Simulation summary

Formula & Space group & System & Method & Remark & Result \\
\hline
LuHCl & R-3m, no. 166 & 2D sheet, 3 ML & rVV10 & - & computed energy band gap 0.0 eV \\
Zr$_3$TaNb$_2$N$_6$ & P3m1, no. 156 & Sb replacing Nb (Sb$_{Nb}$) (site 2 of 2), 1 in every 8 substituted & PBEsol & - & density of states N(E) averaged over approximately E$_F$ ± 0.4 eV 0.334 states/eV per atom \\
(010)-oriented Sn$_2$Ge$_3$Se$_4$Te surface & Cm, no. 8 & 4.1 Å thin film & r2SCAN & - & electron affinity 3.8 eV \\
rocksalt niobium(IV) carbide & Fm-3m, no. 225 & Mg replacing Nb (Mg$_{Nb}$), 1 in every 16 substituted & PBEsol & doubtful & ΔE$_{sub}$ 2.3 eV \\
Fe$_8$Co & I4/mmm, no. 139 & - & PBEsol+DMFT & - & largest long-lived d-shell local moment in the paramagnetic state 2.021 μ_B; largest instantaneous d-electron local moment 2.477 μ_B \\
CsRbAuP & P2$_1$/m, no. 11 & neutral Rb monovacancy (V$_{Rb}$), supercell size: 32 atoms & DD-r2SCANH & - & computed max. energy gap near E$_F$ 1.194 eV; largest local spin magnetic moment μ$_{spin}$ 0.109 μ_B \\
Pd6AuSn12 & R-3 & neutral Au-on-Sn antisite (4-fold site), 38-atom cell, from the pure elements & HSE06 & doubtful: it includes the strain energy of another functional's geometry & formation enthalpy 0.3 eV \\
Ho2CF2 & P-3m1 & - & PBEsol & - & largest local spin magnetic moment μ$_{spin}$ 3.780 μ_B \\